Crystal  Space group  System  Method  Remark  Result
α-quartz SiO2  P3221  Ge on Si's site  DD-RSH-CAM  this charge state isn't settled  nearest-neighbour Ge–O distance, charge state +1 1.67 Å; distance of the Ge atom from the lattice site, charge +1 0.23 Å; nearest-neighbour Ge–O distance, charge state 0 1.70 Å; distance of the Ge atom from the lattice site, charge 0 0.05 Å; nearest-neighbour Ge–O distance, charge state -2 1.78 Å; distance of the Ge atom from the lattice site, charge -2 0.47 Å
rutile cell of 8 TiO2 formula units with 1 Ti replaced with Mg and 1 O atom removed  -  lowest arrangement found, (101) film clamped to the lattice of RuO2, space group P1, the ideal rutile cell's axes, single domain at 0 K and fixed strain  r2SCAN+rVV10 with PBEsol's Born charges and ε∞  this method missed its lab check; for one orientation of the dopants; undoped rutile TiO2 comes out much too soft  minimum principal static relative permittivity 56.3; middle eigenvalue of the static dielectric tensor 64.2; largest eigenvalue of the static dielectric tensor 84.5